{"compound": "AsSe2", "space_group": "C2", "system": "atomically thin sheet, 2L", "method": "HSE06+D3", "calculated minimum direct band gap [eV]": 2.454}